Compound & System & Method & Average iron–oxygen bond length [Å] & Average iron–nitrogen bond length [Å] & Closest approach of fluorine and hydrogen atoms in different molecules [Å] & Closest approach of oxygen and hydrogen atoms in different molecules [Å] & Shortest intermolecular carbon–carbon contact distance [Å] & Closest approach of iron and fluorine atoms in different molecules [Å] \\
\hline
solid Fe(C11H5F6N3)(hfac)2 (C11H5F6N3 has SMILES FC(F)(F)c1cc(C(F)(F)F)nc(-c2ccccn2)n1) & molecular crystal, sp. gr. P21/c, Z(primitive) = 4 & rev-vdW-DF2 & 2.044 & 2.193 & 2.19 & 2.40 & 3.33 & 4.32 \\